First-principles data

Ca2Pd2P (C2/c, #15) | r²SCAN | bare intraband plasma frequency ħω_p: 1.75 eV | minimum Drude plasma frequency over polarization directions: 1.26 eV | first (lowest) plasmon energy: 11.55 eV | percentage of solar radiation absorbed by an opaque slab: 52 % | visible light transmittance of a 10 nm film: 33 % | hyperbolic bandwidth: 0.00 eV